Simulation summary

When Ca3GeO4(O2) [Cmc21] is calculated with r2SCAN+rVV10, the formation energy is -2.6 eV/atom.